With r2SCAN, we obtain for Mg2Pd3Cu3 (space group Pmmm) an E$_{form}$ of -0.38 eV/atom.

With r2SCAN, we obtain for Co$_{3}$Ir (space group Cmmm, No. 65) an E$_{form}$ of 0.04 eV/atom.

Calculations on Co4Al3Si (space group P4/mmm) with r2SCAN yield an E$_{form}$ of -0.52 eV/atom.

Calculations on Na$_{4}$CdH$_{6}$ (space group Cc, No. 9) with r2SCAN yield an E$_{form}$ of -0.17 eV/atom.

With r2SCAN+rVV10, we obtain for Sr$_{6}$Br$_{7}$Cl$_{5}$ (space group Amm2, No. 38) an E$_{form}$ of -2.56 eV/atom.

With r2SCAN+rVV10, we obtain for C$_{8}$H$_{6}$N$_{2}$O$_{4}$ (space group C222$_{1}$, No. 20) an E$_{form}$ of -0.26 eV/atom.

With r2SCAN, we obtain for MoFeB (space group Cmcm, No. 63) an E$_{form}$ of -0.32 eV/atom.

Calculations on Sr$_{2}$PdZn$_{2}$ (space group C2/m, No. 12) with r2SCAN yield an E$_{form}$ of -0.42 eV/atom.

Calculations on AcAg$_{5}$S$_{4}$ (space group P$\bar{1}$, No. 2) with r2SCAN yield an E$_{form}$ of -0.68 eV/atom.

Calculations on Ga$_{2}$S$_{3}$ (gallium(III) sulfide) (space group Cm, No. 8) with r2SCAN+rVV10 yield an E$_{form}$ of -0.80 eV/atom. When Ga2S3 (Cc) is measured, the formation enthalpy is -122.8 kcal/mol (298 K).

With r2SCAN+rVV10, we obtain for C6H12F6O8S4Sr (space group C2/c) an E$_{form}$ of -1.04 eV/atom.

With r2SCAN+rVV10, we obtain for TlInSnBr$_{6}$ (space group P312, No. 149) an E$_{form}$ of -0.90 eV/atom.

With r2SCAN, we obtain for Li$_{4}$PbRhO$_{6}$ (space group C2, No. 5) an E$_{form}$ of -1.58 eV/atom.

With r2SCAN, we obtain for EuZrF7 (space group P21) an E$_{form}$ of -4.00 eV/atom.

Calculations on LaRh$_{6}$As$_{4}$ (space group P$\bar{6}$m2, No. 187) with r2SCAN yield an E$_{form}$ of -0.75 eV/atom.

With r2SCAN+rVV10, we obtain for C16H13ClO3 (space group P-1) an E$_{form}$ of -0.17 eV/atom.

With r2SCAN, we obtain for HfPdAl$_{2}$ (space group Cmcm, No. 63) an E$_{form}$ of -0.70 eV/atom.

With r2SCAN, we obtain for Na$_{2}$YBiS$_{4}$ (space group P2/m, No. 10) an E$_{form}$ of -1.51 eV/atom.

With r2SCAN, we obtain for BaCa$_{2}$Bi$_{2}$O$_{7}$ (space group I4/mmm, No. 139) an E$_{form}$ of -2.12 eV/atom.

With r2SCAN+rVV10, we obtain for ZrSe2IBr (space group P-1) an E$_{form}$ of -1.17 eV/atom.

Calculations on Zr₂Pd₂AlBi (space group I4̄2d, No. 122) with r2SCAN yield an E$_{form}$ of -0.72 eV/atom.

Calculations on SrCa$_{2}$TeO$_{6}$ (space group P2$_{1}$/c, No. 14) with r2SCAN yield an E$_{form}$ of -2.56 eV/atom.

Calculations on VGaAl$_{2}$ (space group I$\bar{4}$m2, No. 119) with r2SCAN yield an E$_{form}$ of -0.30 eV/atom.

Calculations on NaCa$_{2}$MoF$_{8}$ (space group Cmmm, No. 65) with r2SCAN+U yield an E$_{form}$ of -3.54 eV/atom.